Calculated properties

[r²SCAN+rVV10] monoclinic HfO2(-111) hydroxylated to 2.3 OH/nm² at terminal sites and 2.3 OH/nm² at bridging sites, bis(ethylcyclopentadienyl)ruthenium adsorbed on a full inhibitor layer of aniline (bound by aniline + OH* → C6H6N* + H2O; 4.6 per nm²), 1.31 nm² cell (remark: not checked against measurements): molecular adsorption energy (negative if bound) = -0.63 eV
[rev-vdW-DF2//r²SCAN+rVV10] bare W(110), tetraisopropoxohafnium adsorbed on a full inhibitor layer of butanethiol (bound by BuSH → C4H9S* + ½ H2; 6.1 per nm²), 1.48 nm² cell (remark: not checked against measurements): molecular adsorption energy (negative if bound) = -0.64 eV
[optB88-vdW//r²SCAN+rVV10] bare TiN(100), MoCl5 adsorbed on a full inhibitor layer of ethanethiol (bound by EtSH → C2H5S* + ½ H2; 5.0 per nm²), 1.78 nm² cell (remark: not checked against measurements; its electronic state is in doubt; the adsorbed precursor is ionized, so this holds only at about one per cell): molecular adsorption energy (negative if bound) = -0.98 eV
[optB88-vdW//r²SCAN+rVV10] a-SiO2 slab with 4.1 surface OH per nm², tricarbonyl(trimethylenemethane)ruthenium adsorbed on a full inhibitor layer of (dimethylamino)dimethyl(octyl)silane (bound by SiMe2(nOct)(NMe2) + H* → SiC10H23* + C2H7N; 2.8 per nm²), less one molecule per cell,, 1.45 nm² cell (remark: not checked against measurements; one patch of a glass that a learned potential made; the reference layer relaxed to a lower form; the slab has a lower form): molecular adsorption energy (negative if bound) = -0.95 eV